{"formula": "HgPbSTe", "sg": "R3m", "xc": "optB86b-vdW", "remark": "doubtful: it includes the strain energy of another functional's geometry", "formation enthalpy [eV/atom]": -0.2}
{"formula": "SrCa₂F₆ (strontium calcium fluoride)", "sg": "P-3m1", "xc": "PBEsol", "lowest optical phonon frequency at Γ (imaginary shown as negative) [1/cm]": 95.86, "one-third of the trace of the high-frequency dielectric tensor": 2.314, "orientationally averaged refractive index in the long-wavelength limit": 1.521, "optical anisotropy Δn (ne − no)": 0.003}